First-principles data

HfZrO4 (HZO) [C2/m, no. 12], in the unit cell of HfTiO4 by r2SCAN+D3(BJ)-ATM => theoretical band gap 4.83 eV
Mg2CdO3 [P-3m1, no. 164] by PBEsol => volume per atom 10.6 Å3/atom
CaY2InN [P4/mmm, no. 123] by HSE06 => theoretical band gap 0.00 eV
ZrTiAgIn [P4mm, no. 99] by HSEsol => D(E) averaged from about 0.2 eV below to about 0.2 eV above E_F 0.757 states/eV per atom, mean Fermi speed 3.247 10⁵ m/s
Ca2AlTaO6 [Fm-3m, no. 225] by LDA => orientationally averaged effective hole mass (harmonic average) 1.093 mₑ
Mg2STe [P3m1, no. 156] by HSE06 => theoretical lowest direct bandgap 2.382 eV
ZrTiPd [I4mm, no. 107] by PET-OMat-S (machine-learned potential) => elastic constant C44 58.47 GPa, Poisson's ratio from the Hill-averaged bulk and shear moduli 0.362, longitudinal sound velocity v_l (polycrystalline) 4.816 km/s, polycrystalline shear wave velocity 2.240 km/s, elastic Debye temperature θ_D 285.5 K
InAl2NP2 [I-4m2, no. 119] by LDA => theoretical lowest direct bandgap 0.188 eV
Nb2VZn [P4/mmm, no. 123] by MACE-MPA-0 (machine-learned potential) => compression modulus 143 GPa
Ag3SbS2TeSe [P1, no. 1] by HSE06 => ΔH_f -0.16 eV per atom
In2GeCl2Br2 [Immm, no. 71] by r2SCAN+rVV10 => compression modulus 27 GPa
NaInZrF6 [P312, no. 149] by HSE06 => theoretical lowest direct bandgap 5.653 eV, Hill shear modulus 7.10 GPa, E_Hill 19.03 GPa, elastic constant C11 38.27 GPa, elastic constant C12 22.37 GPa, elastic constant C13 12.96 GPa